First-principles data

We ran SCAN+rVV10 on SrCaSn2O6 (space group P4/mmm) and found that its mean atomic volume is 13.1 Å³ per atom.